Computed values

r²SCAN predicts that monoclinic Ga2InY3N6 in Cm has a mean distance from Y to its 6 nearest neighbours of 2.385 Å.